DFT results

We ran r2SCAN+rVV10 on Ru2As (Pnma) and found that its ΔE_f is -0.09 eV/atom. When Na21CaZr12O35(NO2) (#8) is calculated with HSE06, the theoretical density is 4.03 g/cm^3 and the energy relative to competing phases is 48 meV/atom. When LiBeTiF7 (#146) is calculated with r2SCAN+U, the calculated VBM–CBM gap is 5.04 eV. We ran HSE06 on Ba2Fe3O7 (R3m) and found that its calculated VBM–CBM gap is 4.21 eV. We ran r2SCAN on MnFeSiO4 (Pnma) and found that its shear modulus μ is 48 GPa and its tensile modulus is 128 GPa. We ran r2SCAN on CoSi (Pnma) and found that its maximum on-site magnetic moment is 0.72 Bohr magnetons, its μ_0M is 0.00 T and its ferromagnetic stabilization energy relative to the lowest competing magnetic order is -32 meV per magnetic atom. When Y2MnBBi (C2) is calculated with r2SCAN+rVV10 (remark: the magnetic order is undecided), the maximum on-site magnetic moment is 3.63 Bohr magnetons, the μ_0M is 0.12 T, the modulus of the electron spin polarization P(E_F) is 0.00 % and the ferromagnetic stabilization energy relative to the lowest competing magnetic order is -98 meV per magnetic atom. We ran r2SCAN+rVV10 on the (110) surface of Ba2ZnTeO6 (Fm-3m) and found that its specific surface energy is 1.29 J/m2. When BaSrIn2Se5 (#9) is calculated with r2SCAN, the calculated minimum direct band gap is 2.06 eV. When PtGeF6(111) (#225) is calculated with r2SCAN, the specific surface energy is 0.09 J/m2. When CuPd2F6 (#60) is calculated with r2SCAN, the net spin moment is 0.00 μ_B/atom. When BaCuTiTe3(011) (#63) is calculated with PBEsol, the electron work function is 4.13 eV. We ran r2SCAN+rVV10 on Ba2Mn2ZnAs2Te2 (P-4m2) and found that its theoretical density is 5.81 g/cm^3, its energy relative to competing phases is 55 meV/atom and its E_coh is 3.78 eV/atom. We ran r2SCAN+U on TlCoF5 (C2/c) and found that its current spin polarization along the optimal direction is 0.00 %, its maximal altermagnetic spin-splitting energy is 0.00 eV, its avg. altermagnetic splitting ΔE_avg is 0.000 eV and its stabilization energy of the best altermagnetic state over the best non-altermagnetic state is -0.4 meV per magnetic atom. We ran r2SCAN on VNiC (#2) and found that its cell volume per atom is 9.5 Å³/atom. We ran r2SCAN on GeS2 (#152) and found that its bulk modulus K is 31 GPa. Experiment gives GeS2 (amorphous) a bulk modulus of 13.5 GPa.